formula & space group & case & method & remark & result \\
\hline
HfN$_{6}$Zr$_{5}$ & #10 & - & DFT (PBEsol) & - & shortest Zr–X distance (X in the first shell) 2.264 Å; longest Zr bond length in the first coordination shell 2.301 Å \\
ordered Hf$_{0.5}$Zr$_{0.5}$O$_{2}$ & #7 & - & DFT (PBE) & - & shortest Zr–X distance (X in the first shell) 2.054 Å; longest Zr bond length in the first coordination shell 2.293 Å \\
BaO$_{6}$PbZr$_{2}$ & #8 & - & DFT (PBEsol) & - & shortest Zr–X distance (X in the first shell) 2.039 Å; longest Zr bond length in the first coordination shell 2.157 Å \\
C$_{5}$Ta$_{4}$Zr & #12 & - & r2SCAN meta-GGA & - & shortest Zr–X distance (X in the first shell) 2.294 Å; longest Zr bond length in the first coordination shell 2.303 Å \\
HfZrSiGe & Pm & - & r2SCAN meta-GGA & - & shortest Zr–X distance (X in the first shell) 2.707 Å; longest Zr bond length in the first coordination shell 3.076 Å \\
Ce3ZrO8 & C2/m & - & DFT (PBEsol) & - & shortest Zr–X distance (X in the first shell) 2.203 Å; longest Zr bond length in the first coordination shell 2.261 Å \\
ordered Zr$_{0.25}$Ti$_{0.75}$Si$_{0.75}$Ge$_{0.25}$ & #6 & - & DFT (PBEsol) & - & shortest Zr–X distance (X in the first shell) 2.618 Å; longest Zr bond length in the first coordination shell 2.901 Å \\
monoclinic ZrO2 & P21/c & - & DFT (PBEsol) & - & shortest Zr–X distance (X in the first shell) 2.052 Å; longest Zr bond length in the first coordination shell 2.251 Å \\
Mo$_{5}$N$_{6}$Zr & #12 & - & DFT (PBEsol) & - & shortest Zr–X distance (X in the first shell) 2.228 Å; longest Zr bond length in the first coordination shell 2.231 Å \\
S$_{6}$Sn$_{3}$Te$_{2}$Zr & #8 & - & DFT (PBE) & - & shortest Zr–X distance (X in the first shell) 2.520 Å; longest Zr bond length in the first coordination shell 2.588 Å \\
N$_{4}$Si$_{2}$Zr & #6 & - & DFT (PBE) & - & shortest Zr–X distance (X in the first shell) 1.956 Å; longest Zr bond length in the first coordination shell 2.120 Å \\
ordered Hf$_{0.25}$Zr$_{0.5}$Ti$_{0.25}$Si & #6 & - & r2SCAN meta-GGA & - & shortest Zr–X distance (X in the first shell) 2.689 Å; longest Zr bond length in the first coordination shell 2.952 Å \\
ordered Co$_{2}$Hf$_{0.5}$Zr$_{0.5}$Si$_{2}$ & #12 & - & r2SCAN meta-GGA & - & shortest Zr–X distance (X in the first shell) 2.872 Å; longest Zr bond length in the first coordination shell 3.035 Å \\
CuZr & #8 & - & DFT (PBE) & - & shortest Zr–X distance (X in the first shell) 2.725 Å; longest Zr bond length in the first coordination shell 3.378 Å \\
ordered ZrSe$_{1.5}$S$_{0.5}$ & #8 & - & PBE+D3(BJ) & - & shortest Zr–X distance (X in the first shell) 2.550 Å; longest Zr bond length in the first coordination shell 2.697 Å \\
ZrSnS4 & P2/m & - & PBE+D3(BJ) & - & shortest Zr–X distance (X in the first shell) 2.552 Å; longest Zr bond length in the first coordination shell 2.606 Å \\
ordered Hf$_{0.5}$Zr$_{0.25}$Ti$_{0.25}$N & #10 & - & DFT (PBEsol) & - & shortest Zr–X distance (X in the first shell) 2.249 Å; longest Zr bond length in the first coordination shell 2.250 Å \\
HfZr2TiO8 & P-42m & - & DFT (PBEsol) & doubtful & shortest Zr–X distance (X in the first shell) 2.082 Å \\
Hf$_{2}$S$_{2}$Se$_{4}$Zr & #8 & - & r²SCAN+D3(BJ) & - & shortest Zr–X distance (X in the first shell) 2.555 Å; longest Zr bond length in the first coordination shell 2.704 Å \\
Au$_{2}$CuZr$_{6}$ & #12 & - & DFT (PBE) & - & shortest Zr–X distance (X in the first shell) 2.936 Å; longest Zr bond length in the first coordination shell 3.319 Å \\
ordered SrHf$_{0.5}$Zr$_{0.5}$O$_{3}$ & #14 & - & r2SCAN meta-GGA & - & shortest Zr–X distance (X in the first shell) 2.094 Å; longest Zr bond length in the first coordination shell 2.103 Å \\
HfZr7N8 & C2/m & - & DFT (PBEsol) & - & shortest Zr–X distance (X in the first shell) 2.271 Å; longest Zr bond length in the first coordination shell 2.301 Å \\
BaSrZr2O6 & Amm2 & +3.6% biaxial strain in the (001) plane & DFT (PBEsol) & doubtful: the cell may not be fully relaxed & shortest Zr–X distance (X in the first shell) 2.080 Å \\
ordered Hf$_{0.5}$Zr$_{0.5}$Se$_{1.25}$Te$_{0.75}$ & #6 & - & PBE+D3(BJ) & - & shortest Zr–X distance (X in the first shell) 2.667 Å; longest Zr bond length in the first coordination shell 2.918 Å \\